Calculated properties

When the reaction Y-O-H* + AlMe3 → Y-O-AlMe2* + CH4 (next cycle's ligand exchange; following O-H* + YCp3 → O-Y(C5H5)2* + CpH and then O-Y(C5H5)2* + H2O → O-Y(C5H5)(OH)* + CpH and then O-Y(C5H5)(OH)* + H2O → O-Y(OH)2* + CpH; the grafted Y is bonded to three O and one OH of the surface) on α-cristobalite SiO$_{2}$(101) at a hydroxyl coverage of 4.9 nm⁻² (one OH per silanol Si) (simulation cell of area 1.63 nm²) is calculated with HSE06-D3(BJ)//r2SCAN+rVV10 (remark: a surface group had already gained or lost an atom, unlike in the equation; the starting fragment isn't quite the equation's), the energy of the slab's lowest unoccupied state relative to the vacuum level after reaction and removal of any gas-phase product is -1.54 eV.
When the etch step (*Ge)SiH3 + HCl(g) → *GeH + SiH3Cl(g) (HCl breaking the last Si-Ge back bond) on Ge(111), with one H on each top Ge atom (1.25 nm² cell) is calculated with HSE06-D3(BJ)//r2SCAN+rVV10 (remark: its k-points omit Γ, so the gap may be too wide), the slab LUMO energy vs. vacuum after reaction, with any gas-phase product removed is -3.05 eV.